crystal, space group, method, result
Cs6La2I7Br5, P1, r2SCAN+rVV10, ΔHf -1.96 eV per atom
Cu2CrO4, I41/amd, r2SCAN meta-GGA, computed energy band gap 0.00 eV
RbCrBrCl2, Ibam, r2SCAN+U+rVV10, ΔHf -1.63 eV per atom
RaNiMn2O6, C2/m, r2SCAN meta-GGA, average volume per atom 13.8 Å³/atom